Calculated properties

When La2Pd3AgAs4 in P-4m2 is calculated with r²SCAN, the Drude plasma energy ħΩ_p is 3.40 eV, the root mean square (RMS) electron velocity on the Fermi surface is 5.11 ×10⁵ m/s, the figure of merit ρ0λ is 23.6 ×10⁻¹⁶ Ω m², the minimum plasma energy ħω_p is 2.54 eV, the largest principal plasma frequency is 3.76 eV and the ρ0λ along the best axis is 19.2 ×10⁻¹⁶ Ω m².
We ran r²SCAN on tetragonal Pt6AuSn in P4/mmm, no. 123 and found that its Drude plasma energy ħΩ_p is 4.97 eV, its root mean square (RMS) electron velocity on the Fermi surface is 3.76 ×10⁵ m/s, its figure of merit ρ0λ is 8.36 ×10⁻¹⁶ Ω m², its minimum plasma energy ħω_p is 4.50 eV, its largest principal plasma frequency is 5.18 eV and its ρ0λ along the best axis is 7.95 ×10⁻¹⁶ Ω m².
We ran r²SCAN on trigonal Hf10Ga6N in P-31m, no. 162 and found that its Drude plasma energy ħΩ_p is 2.43 eV, its root mean square (RMS) electron velocity on the Fermi surface is 2.26 ×10⁵ m/s, its figure of merit ρ0λ is 20.3 ×10⁻¹⁶ Ω m², its minimum plasma energy ħω_p is 2.10 eV, its largest principal plasma frequency is 3.00 eV and its ρ0λ along the best axis is 13.8 ×10⁻¹⁶ Ω m².
We ran r²SCAN on monoclinic Ta6Nb3Te2S3 in P21/m, no. 11 and found that its Drude plasma energy ħΩ_p is 1.89 eV, its root mean square (RMS) electron velocity on the Fermi surface is 2.41 ×10⁵ m/s, its figure of merit ρ0λ is 36.0 ×10⁻¹⁶ Ω m², its minimum plasma energy ħω_p is 1.51 eV, its largest principal plasma frequency is 2.23 eV and its ρ0λ along the best axis is 26.0 ×10⁻¹⁶ Ω m².